At the PBEsol level, the (101) surface plane of GdCo$_{2}$B$_{2}$ (I4/mmm, no. 139) (9.9 Å thin film) shows a density of states within about 0.2 eV of the Fermi level of 0.521 states/eV per atom, a spin polarisation near the Fermi level of 6.86 % and a largest spin moment on one atom of 6.992 μB.

According to HSE06, Hf$_{3}$ZrC$_{2}$N$_{2}$ (R3m, no. 160) has a density of states within about 0.2 eV of the Fermi level of 0.192 states/eV per atom.

According to rev-vdW-DF2, ScTa$_{4}$Fe$_{5}$ (P4/mmm, no. 123) has a density of states within about 0.2 eV of the Fermi level of 0.750 states/eV per atom, a spin polarisation near the Fermi level of 67.05 % and a largest spin moment on one atom of 1.085 μB.

At the LDA+SOC level, a two-dimensional crystal of As (P$\bar{3}$m1, no. 164) (4-layer) shows a density of states within about 0.2 eV of the Fermi level of 0.110 states/eV per atom.

According to HSE06, the (100) surface plane of HfTa$_{2}$Nb$_{2}$C$_{5}$ (C2/m, no. 12) (10.6 Å thin film) has a density of states within about 0.2 eV of the Fermi level of 0.273 states/eV per atom.

According to MS1, the (110) surface plane of Ti$_{5}$Pd (P4/mmm, no. 123) (8.2 Å thin film) has a density of states within about 0.2 eV of the Fermi level of 0.978 states/eV per atom.

According to BEEF-vdW, the (100) surface plane of Ca$_{6}$AuZn$_{5}$ (Cmmm, no. 65) (7.7 Å thin film) has a density of states within about 0.2 eV of the Fermi level of 0.916 states/eV per atom.

At the LDA level, the (11$\bar{2}$0) surface plane of InSn (P$\bar{6}$m2, no. 187) (9.7 Å thin film) (remark: doubtful) shows a density of states within about 0.2 eV of the Fermi level of 0.589 states/eV per atom.

At the PBEsol level, the (010) surface plane of ordered Zr$_{0.4}$Ti$_{0.6}$N (Immm, no. 71) (8.8 Å thin film) shows a density of states within about 0.2 eV of the Fermi level of 0.493 states/eV per atom.

According to HSE12s, the (110) surface plane of HfNbTi$_{3}$C$_{5}$ (I4mm, no. 107) (8.8 Å thin film) has a density of states within about 0.2 eV of the Fermi level of 0.167 states/eV per atom.

At the HSEsol level, the (110) surface plane of Sc$_{4}$PS$_{4}$ (I4/m, no. 87) (11.5 Å thin film) shows a density of states within about 0.2 eV of the Fermi level of 0.212 states/eV per atom.

At the PBEsol+SOC level, the (100) surface of EuCuOSe (P4/nmm) (3.9 Å film) shows a density of states within about 0.2 eV of the Fermi level of 1.210 states/eV per atom, a largest spin moment on one atom of 6.179 μB and a largest orbital moment on one atom, in size of 1.135 μB.

At the HSE06 level, MgIr$_{2}$Sn$_{2}$ (P$\bar{3}$m1, no. 164) shows a density of states within about 0.2 eV of the Fermi level of 0.318 states/eV per atom.

At the PBEsol level, the (100) surface plane of RbAgInCl$_{6}$ (C2, no. 5) (10.4 Å thin film) shows a density of states within about 0.2 eV of the Fermi level of 0.522 states/eV per atom.

According to PBEsol, SrCu$_{3}$ (P6$_{3}$/mmc, no. 194) has a density of states within about 0.2 eV of the Fermi level of 0.415 states/eV per atom.

At the HSE12 level, the (100) surface plane of Nb$_{6}$WRh (I4/mmm, no. 139) (9.1 Å thin film) shows a density of states within about 0.2 eV of the Fermi level of 0.671 states/eV per atom.